orthorhombic Ca<sub>2</sub>SbPtN<sub>2</sub> [Pmmm, orthorhombic] was studied in r²SCAN, where its density of states N(E) averaged over approximately E<sub>F</sub> ± 0.2 eV equals 0.347 states/eV per atom, its intraband plasma frequency ω<sub>p</sub> (isotropic average) equals 4.831 eV and its direction-averaged ρλ equals 15.51 10⁻¹⁶ Ω m².
Within HSE, monoclinic Gd<sub>3</sub>YO<sub>4</sub>F<sub>4</sub> [Cm, monoclinic] (remark: doubtful) is found to have an electron effective mass m* of 1.19 m_0.